First-principles data

1. Y3Zn3Ge (space group Imm2): r2SCAN PDOS(E_F) of yttrium 4d orbitals per eV per atom of Y 1.06, PDOS(E_F) of zinc 3d orbitals per eV per atom of Zn 0.014, PDOS(E_F) of germanium 4s orbitals per eV per atom of Ge 0.010, PDOS(E_F) of germanium 4p orbitals per eV per atom of Ge 0.14